formula & space group & case & theory & remark & −ΔE_RPA for O2 uptake [eV per molecule] \\
\hline
I-Cu2WS4 & I-42m & reaction: uptake_O2 & the RPA on a reaction (on r2SCAN's orbitals, with some energies from r2SCAN) & with the correction of another form of a product & 4.30 \\